According to CCSD(T)//ωB97X-D3(BJ), the gas-phase dissociative ionization e⁻ + GaMe(O2CH) → GaMe + O2CH⁺ (rearranged) + 2 e⁻ (remark: not checked against measurements) has a thermochemical threshold energy at 0 K of 10.68 eV.

According to r2SCAN-D4//ωB97X-D3(BJ), the gas-phase ion-pair formation e⁻ + W(OMe)3 → W(OMe)2⁺ + OCH3⁻ + e⁻ (remark: not checked against measurements) has a thermochemical threshold energy at 0 K of 8.55 eV.

At the PBE0-D3(BJ)//ωB97X-D3(BJ) level, the electron-impact fragmentation of AsF2Br gas into the cation AsFBr⁺ and the atomic anion F⁻ (remark: not checked against measurements) shows a thermochemical threshold energy at 0 K of 10.05 eV.

According to B2GP-PLYP-D3(BJ)//ωB97X-D3(BJ), the reaction MoOClBr(g) + e⁻ → MoOBr⁺(g) + Cl(g) + 2e⁻ (remark: not checked against measurements) has a thermochemical threshold energy at 0 K of 12.54 eV.

According to r2SCAN-D4//ωB97X-D3(BJ), the gas-phase dissociative ionization e⁻ + GaCl2(OtBu) → GaCl2⁺ + OtBu + 2 e⁻ (remark: not checked against measurements) has a thermochemical threshold energy at 0 K of 11.80 eV.

At the ωB97M-V//ωB97X-D3(BJ) level, the gas-phase dissociative electron attachment e⁻ + LaCl3(SMe2) → LaCl2(SMe2) + Cl⁻ (remark: not checked against measurements) shows a thermochemical threshold energy at 0 K of 2.09 eV.

At the PBE0-D3(BJ)//ωB97X-D3(BJ) level, the reaction MgH2(g) + e⁻ → MgH⁺(g) + H(g) + 2e⁻ (remark: not checked against measurements) shows a thermochemical threshold energy at 0 K of 9.86 eV.

At the CCSD(T)//ωB97X-D3(BJ) level, the gas-phase dissociative electron attachment e⁻ + GeMe(SiH3) → GeMe⁻ + SiH3 (remark: not checked against measurements) shows a thermochemical threshold energy at 0 K of 1.57 eV.

At the CCSD(T)//ωB97X-D3(BJ) level, the process WF3(NH2)(g) + e⁻ → WF2(NH2)(g) + F⁺(g) + 2e⁻ (remark: not checked against measurements; a ground state's spin is unsure) shows a thermochemical threshold energy at 0 K of 22.56 eV.

According to PBE0-D3(BJ)//ωB97X-D3(BJ), the gas-phase dissociative ionization e⁻ + AlF2 → AlF + F⁺ + 2 e⁻ (remark: not checked against measurements) has a thermochemical threshold energy at 0 K of 21.93 eV.

At the PBE0-D3(BJ)//ωB97X-D3(BJ) level, the reaction ZnH(CF3)(g) + e⁻ → ZnH(g) + CF3⁻(g) (remark: not checked against measurements) shows a thermochemical threshold energy at 0 K of 1.46 eV.

At the B2GP-PLYP-D3(BJ)//ωB97X-D3(BJ) level, the gas-phase DEA pathway of RuH(PF3)3 with RuH(PF3)2⁻ as the ionic fragment and PF3 as the neutral fragment (remark: not checked against measurements) shows a thermochemical threshold energy at 0 K of -0.63 eV.

At the PBE0-D3(BJ)//ωB97X-D3(BJ) level, the gas-phase ion-pair formation e⁻ + Ru(acac)(CO) → Ru(CO)⁺ + acac⁻ + e⁻ (acac: acetylacetonato) (remark: not checked against measurements) shows a thermochemical threshold energy at 0 K of 8.66 eV.

At the r2SCAN-D4//ωB97X-D3(BJ) level, the gas-phase ion-pair formation e⁻ + Ti(NMe2)(OH)2 → Ti(NMe2)(OH)⁺ + OH⁻ + e⁻ (remark: not checked against measurements) shows a thermochemical threshold energy at 0 K of 9.79 eV.

According to PBE0-D3(BJ)//ωB97X-D3(BJ), the gas-phase dissociative ionization e⁻ + ZnMe2(NHMe2) → ZnMe2 + HNMe2⁺ + 2 e⁻ (remark: not checked against measurements) has a thermochemical threshold energy at 0 K of 8.42 eV.

According to CCSD(T)//ωB97X-D3(BJ), the SiH2⁺ + NCO + 2e⁻ channel in electron ionization of gas-phase SiH2(NCO) (remark: not checked against measurements) has a thermochemical threshold energy at 0 K of 13.07 eV.

At the r2SCAN-D4//ωB97X-D3(BJ) level, the gas-phase dissociative electron attachment e⁻ + GaMeCl2 → GaMeCl + Cl⁻ (remark: not checked against measurements) shows a thermochemical threshold energy at 0 K of 0.77 eV.

According to ωB97M-V//ωB97X-D3(BJ), the gas-phase dissociative ionization e⁻ + SnH2(PMe3) → SnH2 + PMe3⁺ + 2 e⁻ (remark: not checked against measurements) has a thermochemical threshold energy at 0 K of 8.91 eV.

According to B2GP-PLYP-D3(BJ)//ωB97X-D3(BJ), the electron-impact fragmentation of BH2(CF3) gas into the cation BH(CF3)⁺ and the atomic anion H⁻ (remark: not checked against measurements) has a thermochemical threshold energy at 0 K of 12.86 eV.

At the CCSD(T)//ωB97X-D3(BJ) level, the gas-phase dissociative electron attachment e⁻ + Sb(OMe)3 → Sb(OMe)2 + OCH3⁻ (remark: not checked against measurements) shows a thermochemical threshold energy at 0 K of 1.82 eV.

At the PBE0-D3(BJ)//ωB97X-D3(BJ) level, the gas-phase dissociative electron attachment e⁻ + WF5(OiPr) → WF5⁻ + OiPr (remark: not checked against measurements) shows a thermochemical threshold energy at 0 K of 1.69 eV.

According to ωB97M-V//ωB97X-D3(BJ), the gas-phase ion-pair formation e⁻ + Ir(hfac)(CO)2 → Ir(CO)2⁺ + hfac⁻ + e⁻ (hfac: hexafluoroacetylacetonato) (remark: not checked against measurements; a ground state's spin is unsure) has a thermochemical threshold energy at 0 K of 9.02 eV.

According to PBE0-D3(BJ)//ωB97X-D3(BJ), the gas-phase dissociative ionization e⁻ + Ga(NEtMe)3 → Ga(NEtMe)2 + NEtMe⁺ (rearranged) + 2 e⁻ (remark: not checked against measurements) has a thermochemical threshold energy at 0 K of 8.24 eV.

At the PBE0-D3(BJ)//ωB97X-D3(BJ) level, the gas-phase dissociative electron attachment e⁻ + MeOCH2CH2OMe → CH3OCH2CH2OCH2⁻ + H (parent molecule: 1,2-dimethoxyethane) (remark: not checked against measurements) shows a thermochemical threshold energy at 0 K of 3.99 eV.